Simulation summary

With DFT (PBE), we obtain for InN in F-43m a lattice parameter a of 5.052 Å, a crystal density of 6.637 g/cm³, an average nearest-neighbor distance of 2.187 Å and a minimum nearest-neighbour distance for In of 2.187 Å. In the lab, it shows a = 4.97 Å (zincblende) and a density of 6.97 g/cm³ (cubic, X-ray). With DFT (PBE), we obtain for orthorhombic FeNi2 in Cmmm, no. 65 (biaxially strained by +1.5% in the (100) plane) a lattice parameter a of 3.470 Å, a unit cell dimension b of 10.83 Å, a c lattice constant of 3.611 Å, a crystal density of 8.480 g/cm³, an average nearest-neighbor distance of 2.494 Å and a shortest Fe nearest-neighbour distance of 2.492 Å. Experimentally, unstrained FeNi2 (awaruite, Pm-3m) has a density of 8.1 g/cm³ (natural mineral, specific gravity, minor Co, S and SiO2). With DFT (PBEsol), we obtain for Sn2SSe in R-3m (R-3m order with 50% unlike pairs) a lattice parameter a of 4.137 Å, a c lattice constant of 80.85 Å, a crystal density of 5.795 g/cm³ and an average nearest-neighbor distance of 2.902 Å. Calculations on monoclinic Hf2ZrSe4Te2 in C2/m, no. 12 (biaxially strained by +1.5% in the (100) plane) with PBE+D3(BJ) yield a lattice parameter a of 14.25 Å, a unit cell dimension b of 3.826 Å, a c lattice constant of 9.138 Å, a crystal density of 7.090 g/cm³, an average nearest-neighbor distance of 2.713 Å and a shortest Se nearest-neighbour distance of 2.659 Å.